orthorhombic Si2CN4 in Aea2, ruthenium at an interstitial site (Ru_i) by r2SCAN with HSE06 band edges (remark: a lower state may be missing; less sure for a partly filled d or f shell; an unsure finite-size correction; the carriers may be the host's own; a charge may not be stable; the host's gap may be too narrow) -> charge-state transition level (−2/−3) referenced to the VBM 4.97 eV, charge-state transition level (−2/−3) under the CBM 0.81 eV, charge-state transition level (−3/−4) referenced to the VBM 5.40 eV, charge-state transition level (−3/−4) under the CBM 0.37 eV
amorphous phase of In-Ga-Zn-O with 3:1:1 cation stoichiometry, O atom (neighbours Ga at 1.84 Å (which has 4 O), Zn at 2.04 Å (5 O), Zn at 2.17 Å (4 O), In at 2.22 Å (4 O); 2.71 Å from the defect) at an O vacancy (charge 0; the missing O was bonded to 2 In and 2 Zn; nearest metals In at 1.6 Å, In at 1.8 Å, Zn at 2.3 Å, Zn at 2.5 Å and Zn at 3.2 Å) by r2SCAN with half a core hole (remark: such values missed their lab check; a learned potential made the glass; includes a lasting rearrangement of the glass) -> chemical shift of the O K absorption edge onset vs. the same atom with the defect absent -0.55 eV, ΔE_centroid (O K-edge XAS, relative to the same atom without the defect) -0.24 eV